Calculated properties

When the reaction [C5H9O2]* + Mo(CO)6 → [C5H9O2]Mo(CO)5* + CO at a full inhibitor layer of pivalic acid (bound by tBuCOOH + OH* → C5H9O2* + H2O; 2.8 per nm²) on a-SiO₂ with an OH site density of 4.1 sites/nm² (1.45 nm² cell) is calculated with optB88-vdW//r²SCAN+rVV10 (remark: not checked against measurements; one patch of a glass that a learned potential made; the slab has a lower form), the ΔE‡ relative to the separated reactants is 0.61 eV, the ETS − EIS, with the adsorbed state as initial state (IS) is 1.35 eV, the reaction energy from the separated reactants to the adsorbed products is 0.28 eV and the E(separated products) − E(separated reactants) is 0.34 eV. We ran rev-vdW-DF2//r²SCAN+rVV10 on the reaction N-H* + Ru(tmm)(CO)3 → N-Ru(CO)3(tmm·H)* (Ru(tmm)(CO)3 = tricarbonyl(trimethylenemethane)ruthenium) at a full inhibitor layer of methanesulfonic acid (bound by MeSO3H + NH2* → CH3SO3* + NH3; 3.4 per nm²) on amorphous Si₃N₄ surface with 4.3 NH₂ nm⁻² and 4.3 NH nm⁻² (1.16 nm² cell) (remark: not checked against measurements; a higher saddle may lie on the way; from a constrained structure, not a true saddle; its edge-sharing tetrahedra may be unusually reactive; one patch of a glass that a learned potential made; the slab has a lower form; the true top may be higher) and found that its ΔE‡ relative to the separated reactants is 2.49 eV, its ETS − EIS, with the adsorbed state as initial state (IS) is 3.03 eV and its shift of the transition-state energy by the inhibitor, inhibited less uninhibited surface, each at its best site is 2.10 eV. We ran r²SCAN+rVV10 on the reaction MoCl5 → MoCl4* + Cl* at a full inhibitor layer of 3-hexyne (bound by hexyne → C6H9* + ½ H2; 3.2 per nm²) on bare Ru(0001) surface (1.57 nm² cell) (remark: not checked against measurements; an unconfirmed saddle) and found that its ΔE‡ relative to the separated reactants is -1.15 eV and its shift of the transition-state energy by the inhibitor, inhibited less uninhibited surface, each at its best site is 4.67 eV. We ran r²SCAN+rVV10 on the reaction [C5H4N]* + Ru(EtCp)2 → EtCp* + [C5H4N]Ru(EtCp)* (Ru(EtCp)2 = bis(ethylcyclopentadienyl)ruthenium) at a full inhibitor layer of pyridine (bound by pyridine → C5H4N* + ½ H2; 4.7 per nm²) on bare W(110) surface (1.48 nm² cell) (remark: not checked against measurements; from a constrained structure, not a true saddle) and found that its ΔE‡ relative to the separated reactants is 5.10 eV and its ETS − EIS, with the adsorbed state as initial state (IS) is 5.86 eV. We ran r²SCAN+rVV10 on the reaction O-H* + Hf(NMe2)4 → O-Hf(NMe2)3* + HNMe2 (Hf(NMe2)4 = tetrakis(dimethylamido)hafnium) at a full inhibitor layer of butanethiol (bound by BuSH + OH* → C4H9S* + H2O; 3.3 per nm²), less one molecule per cell, on a-HfO₂ with an OH site density of 6.7 sites/nm² (1.19 nm² cell) (remark: not checked against measurements; an unconfirmed saddle; one patch of a glass that a learned potential made) and found that its ΔE‡ relative to the separated reactants is -1.10 eV and its shift of the transition-state energy by the inhibitor, inhibited less uninhibited surface, each at its best site is 0.95 eV. We ran rev-vdW-DF2//r²SCAN+rVV10 on the reaction [C4H4N]* + MoO2Cl2 → Cl* + [C4H4N]MoO2Cl at a full inhibitor layer of pyrrole (bound by pyrrole + OH* → C4H4N* + H2O; 2.7 per nm²), less one molecule per cell, on a-Al₂O₃ with an OH site density of 7.2 sites/nm² (1.11 nm² cell) (remark: not checked against measurements; from a constrained structure, not a true saddle; one patch of a glass that a learned potential made; the slab has a lower form) and found that its ΔE‡ relative to the separated reactants is 0.11 eV and its ETS − EIS, with the adsorbed state as initial state (IS) is 1.20 eV.